DFT results

Calculations on NbW3Se8 [P-6m2] (+1% biaxial strain in the (0001) plane) with GFN1-xTB (tight binding) yield a calculated band gap Eg of 0.00 eV.

Calculations on HgK₂O₂ [I4/mmm] with r²SCAN yield a calculated band gap Eg of 2.46 eV.

Calculations on Ti₂MnCdO₆ [R3] with GGA-PBE yield a calculated band gap Eg of 1.40 eV.

Calculations on purple plague (AuAl2) [Fm-3m] (at 12 GPa) with rev-vdW-DF2 yield a calculated band gap Eg of 0.00 eV. When AuAl2 (Fm-3m) at ambient pressure is measured, the band gap is 0 eV (a metal, no gap).

With LDA, we obtain for CoSe [P6₃/mmc] (+0.5% uniaxial deformation along [0001]) a calculated band gap Eg of 0.00 eV.

Calculations on low quartz (SiO₂) ((0001) biaxial strain, ε = -1.5%) with HSEsol yield a calculated band gap Eg of 7.65 eV. As measured, unstrained SiO2 (quartz, P3121) has a band gap of 9.0 eV (approximate).

Calculations on CoNiRu₂ [R3̄m] with LDA yield a calculated band gap Eg of 0.00 eV.

With GGA-PBEsol, we obtain for HfZrO4 [P21/c] a calculated band gap Eg of 3.61 eV.

Calculations on Sr2PbTiO6 [P4/mmm] with GGA-PBE yield a calculated band gap Eg of 0.78 eV.

With GGA-PBE, we obtain for monoclinic CuF2 [P21/c] (-4.5% uniaxial strain along [001]) (remark: not the ground state) a calculated band gap Eg of 0.00 eV.

Calculations on AlAuTeSe [Pmm2] (pressurized to 4 GPa) with PBE0 yield a calculated band gap Eg of 0.36 eV.

With GW (G0W0@PBE), we obtain for Ga₂InAlO₆ [P3̄m1] a calculated band gap Eg of 3.82 eV.